Calculations on a slab cut parallel to the (001) plane of RhGe (rhodium germanide) (about 10 Å thick) with rSCAN yield a work function of 4.66 eV.
With optB88-vdW, we obtain for the (111) surface of YB6 (Pm-3m) (11.8 Å film) a work function of 4.53 eV. Experiment gives YB6 (Pm-3m) a work function of 2.22 eV (Richardson work function, thermionic emission).
Calculations on a TaMoN2(1 0 0) slab (No. 44) (5.8 Å film) with GGA-PBEsol yield a work function of 3.86 eV.
With LDA, we obtain for a slab cut parallel to the (110) plane of MnZnS2 (about 7 Å thick ({100} on the underlying cubic axes)) a work function of 4.47 eV.
With GGA-PBEsol, we obtain for an ordered NiSi0.5Ge0.5(0 1 0) slab (No. 26) (5.7 Å film) a work function of 4.43 eV.
With GGA-PBE, we obtain for a slab cut parallel to the (001) plane of WGeSi (about 12 Å thick ({110} on the underlying tetragonal axes)) a work function of 4.34 eV.
With GGA-PBE, we obtain for a β-zirconium monosilicide(0 0 1) slab (No. 63) (9.4 Å film) a work function of 3.57 eV.
With HSE03, we obtain for a (10-10) slab of TlBiTe2 (thallium bismuth telluride) (No. 166) (4.0 Å film) a work function of 5.15 eV.